Pd5Ba4Si3 in R3 by r2SCAN, from the Fermi surface => average Drude plasma frequency 2.24 eV
W4CsS8 in P-1 by r2SCAN+rVV10, from the Fermi surface => average Drude plasma frequency 1.55 eV